Calculated properties

| Formula | Symmetry | Method | Result | measured |
|---|---|---|---|---|
| NaZr2(PO4)3 | R-3c | r2SCAN meta-GGA | nearest neighbours (P–O) 1.53 Å; nearest neighbours (Zr–O) 2.05 Å; nearest neighbours (Na–O) 2.53 Å | - |
| Cs₂SrGeBr₆ | Fm3̄m, No. 225 | r²SCAN+rVV10 | mean Bader charge (Cs) 0.88 e; mean Bader charge (Sr) 1.55 e; mean Bader charge (Ge) 1.06 e; mean Bader charge (Br) -0.73 e | - |
| Fe3CrSn2(PO4)6 | R3 | r²SCAN+U | mean Bader basin volume (Fe) 7.9 Å³; mean Bader basin volume (Cr) 7.4 Å³; mean Bader basin volume (Sn) 16.2 Å³; mean Bader basin volume (P) 2.8 Å³; mean Bader basin volume (O) 15.4 Å³ | - |
| LiVN2 | Pna21 | r2SCAN meta-GGA | electron density of states mass 2.5 m_e; effective density of conduction states at 300 K 1e+20 per cm³; distance to the next conduction band 0.00 eV; hole mass 1.7 m_e; hole density of states mass 4.6 m_e; effective density of valence states at 300 K 2.4e+20 per cm³ | - |
| Ag₂Pb₂US₆ | C2/m, No. 12 | r²SCAN+rVV10 | electron effective mass 44.00 electron masses | - |
| Cu2SnS3 | Cc | r2SCAN meta-GGA | field gradient Vzz (Sn) -10.5 ×10²¹ V/m²; field gradient's asymmetry (Sn) 0.70 | - |
| AgPd2Rh3Se8 | R3m | r2SCAN meta-GGA | absorption of a small sphere in water (400 to 700 nm) 15 μm²/μm³; absorption of a small sphere in water (700 to 1350 nm) 5.4 μm²/μm³ | - |
| Ba₂TiO₃(TeO₃) | R3, No. 146 | r2SCAN meta-GGA | electron density of states mass 1.7 m_e; effective density of conduction states at 300 K 5.4e+19 per cm³; distance to the next conduction band 0.20 eV; hole mass 0.89 m_e; hole density of states mass 0.86 m_e; effective density of valence states at 300 K 2e+19 per cm³ | - |
| LaAu₂F₈ | I422, No. 97 | r2SCAN meta-GGA | field gradient Vzz (La) 4.29 ×10²¹ V/m²; field gradient's asymmetry (La) 0.00; quadrupole coupling size (La) 21.4 MHz; highest NQR line (La) 4.58 MHz; field gradient Vzz (F) 16.9 ×10²¹ V/m²; field gradient's asymmetry (F) 0.08 | - |
| CoFeV₄O₁₂ | P1, No. 1 | r²SCAN+U | hole mass (at 4° from b) 14 m_e; hole mass (at 10° from c) 18 m_e | - |
| Sr₅Pt₁₉ | R3̄m, No. 166 | r2SCAN meta-GGA | electrons per atom (filled shells, Pt 5d) 9.1; band centre from the Fermi level (filled shells, Pt 5d) -3.13 eV | - |
| Ca4BiAsO | I4mm | HSE06 hybrid DFT | calculated band gap 1.7 eV | - |
| Na₂S₃ | C2/c, No. 15 | r2SCAN meta-GGA | field gradient Vzz (Na) 0.69 ×10²¹ V/m²; field gradient's asymmetry (Na) 0.15; quadrupole coupling size (Na) 1.73 MHz; highest NQR line (Na) 0.868 MHz | - |
| Ca₂Au₃Si | Pmm2, No. 25 | r2SCAN meta-GGA | permittivity at 633 nm (ε1) -2.8; permittivity at 633 nm (ε2) 10 | - |
| La₂YAlO | P4/mmm, No. 123 | r2SCAN meta-GGA | bulk modulus 74 GPa | - |
| Mg₃In₂Ga₂ | P1̄, No. 2 | r2SCAN meta-GGA | shear modulus 16.4 GPa; Young's modulus 44.0 GPa; Poisson ratio 0.34; density 4.84 g/cm³; hydrostatic bulk modulus 44.3 GPa; universal anisotropy index 0.80 | - |
| LiGeTe₂ | P1̄, No. 2 | HSE06 hybrid DFT | calculated least direct gap 1.23 eV; calculated band gap with spin-orbit coupling 0.94 eV; calculated least direct gap with spin-orbit coupling 1.17 eV | - |
| MnPtZn2 | I4/mmm | r2SCAN meta-GGA | log moment slope with log volume 0.42; hydrostatic bulk modulus 144 GPa | - |
| KLiScCl₅ | C2/c, No. 15 | r²SCAN+rVV10 | electron density of states mass 5.0 m_e; effective density of conduction states at 300 K 2.8e+20 per cm³; distance to the next conduction band 0.06 eV; hole mass 4.9 m_e; hole density of states mass 6.1 m_e; effective density of valence states at 300 K 3.8e+20 per cm³ | - |
| ordered USe₁.₅S₀.₅ | C2/m, No. 12 | r²SCAN+rVV10 | hole mass (along b) 2.4 m_e; hole mass (at 19° from the normal to the ab plane) 10 m_e | - |
| VO₂ | P2₁/c, No. 14 | HSE06 hybrid DFT | calculated band gap 1.9 eV | VO2 (monoclinic M1, P21/c): optical gap 0.6 eV (insulating phase) |
| Zr₃Cu₂Zn₇ | R3̄m, No. 166 | r2SCAN meta-GGA | mean Bader charge (Zr) 1.29 e; mean Bader charge (Cu) -0.47 e; mean Bader charge (Zn) -0.42 e | - |
| Rb3Cu2PdCl9 | P-3m1 | r2SCAN meta-GGA | nearest neighbours (Cu–Cl) 2.42 Å; nearest neighbours (Pd–Cl) 2.45 Å; nearest neighbours (Rb–Cl) 3.42 Å | - |
| VMo₄ | R3̄m, No. 166 | r2SCAN meta-GGA | nearest neighbours (Mo–Mo) 2.68 Å; nearest neighbours (V–Mo) 2.70 Å | - |
| Tl₂TiBr₂Cl₄ | C2/m, No. 12 | r²SCAN+rVV10 shifted to the HSE06 gap | onset of direct absorption at 1 per μm 2.90 eV; calculated onset above band gap 0.28 eV; onset of direct absorption at 10 per μm 3.13 eV; direct absorption at 589 nm 0.00 per μm; efficiency of an ideal solar cell 0.5 μm thick by direct absorption 5.2 % | - |
| AgNi₂TeO₆ | P1, No. 1 | r²SCAN+U | magnetic moment 0.1 μB per atom | - |
| KUBS₄ | P2₁/m, No. 11 | r2SCAN meta-GGA | magnetic moment 0.3 μB per atom | - |
| Cs₄Pr₃BiS₈ | R3̄m, No. 166 | r²SCAN+rVV10 shifted to the HSE06 gap | refractive index at 589 nm (across c) 2.47; refractive index at 589 nm (along c) 2.32 | - |
| Mn₂CrO₅ | P2/c, No. 13 | r²SCAN+U | mean Bader charge (Mn) 1.92 e; mean Bader charge (Cr) 1.91 e; mean Bader charge (O) -1.15 e | - |
| Sr2YTaO6 | Fm-3m | r2SCAN meta-GGA | electron density of states mass 2.0 m_e; effective density of conduction states at 300 K 7.1e+19 per cm³; distance to the next conduction band 0.00 eV; hole mass 2.1 m_e; hole density of states mass 6.2 m_e; effective density of valence states at 300 K 3.9e+20 per cm³ | - |
| NiGaIO6 | P-31c | r2SCAN meta-GGA | largest spin moment within a sphere 1.70 μB; mean spin splitting in the top 1 eV of filled states 0.019 eV; mean spin splitting in the bottom 1 eV of empty states 0.029 eV; best other order less best altermagnet 3.9 meV per magnetic atom | - |
| SrIrSn₅ | P4/mmm, No. 123 | r2SCAN meta-GGA | states at Fermi level with spin-orbit coupling 0.31 per eV per atom | - |